DFT results

bare Ru(0001) surface, tricarbonyl(trimethylenemethane)ruthenium adsorbed on a full inhibitor layer of 2,2,6,6-tetramethyl-3,5-heptanedione (enol) (bound by Hthd → C11H19O2* + ½ H2; 1.9 per nm²), less one molecule per cell,, 1.57 nm² of surface per supercell
functional: optB88-vdW//r²SCAN+rVV10
remark: not checked against measurements
molecular E$_{ads}$, negative for exothermic adsorption: -1.19 eV

the aqueous reaction H2O2 + Hf(OH)3(OAl(OH)2(H2O)) → Hf(OH)3(OOH) + Al(OH)3(H2O), undissociated molecules at 1 mol/L in pure water, no explicit solvent
functional: r²SCAN-D4/SMD//B3LYP-D4
remark: checked against only a few measurements
change in Gibbs energy on reaction at 25 °C: 9.5 kJ mol⁻¹

isolated neutral Ir–Bi atom pair, lowest state found, E(AB) − E(A) − E(B)
functional: scalar-relativistic Hartree-Fock
remark: not checked against measurements; lacks spin-orbit coupling, which matters here
interatomic potential energy U(r) at r = 1.2 Å: 166.7 eV
interatomic potential energy U(r) at r = 1.3 Å: 110.2 eV
interatomic potential energy U(r) at r = 1.4 Å: 73.30 eV
interatomic potential energy U(r) at r = 1.5 Å: 48.49 eV
interatomic potential energy U(r) at r = 1.6 Å: 31.62 eV
interatomic potential energy U(r) at r = 1.8 Å: 13.13 eV

interstitial Co in amorphous CaMgSi$_{2}$O$_{6}$, midgap Fermi level
functional: HSE06 on r²SCAN geometries
remark: not checked against measurements; a learned potential made the glass
stable charge state q: 2 e

amorphous In-Ga-Zn oxide (In:Ga:Zn = 2:1:1), O atom (bonded to 1 In and 2 Ga at 1.85 to 2.24 Å), defect-free, quenched sample 2
functional: r²SCAN with semicore states
remark: such values missed their lab check; a learned potential made the glass
¹⁷O QCC (C_Q): 4.58 MHz

loss of H⁻ from AsO$_{2}$H on gas-phase electron attachment to leave neutral AsO$_{2}$
functional: ωB97M-V//ωB97X-D3(BJ)
remark: not checked against measurements
E$_{th}$ (thermochemical, 0 K): 1.66 eV

fluorinated bixbyite In2O3(111), with 10.1 F per nm², etch step *InF4 + *O + HF(g) + HF(g) → *InF4-F + *O-H + HF(g) (HF splitting its H-F bond over InF4 and O, with a second HF as the proton's relay), 1.78 nm² cell
functional: ωB97M-V//r²SCAN+rVV10
remark: not checked against measurements; other bonds change too; the surface has many forms, and lower ones may exist
total adsorption energy of both molecules before reaction, negative if bound: -1.96 eV

reaction Si2* → 2 Si* on Si-terminated TaSi2(10-12)
functional: harmonic transition-state theory on RPBE//rev-vdW-DF2
remark: the surface itself rearranges; the saddle has no imaginary mode on a rigid slab
200 °C forward rate constant, log10(k/s⁻¹): 4.8
300 °C forward rate constant, log10(k/s⁻¹): 6.2
400 °C forward rate constant, log10(k/s⁻¹): 7.2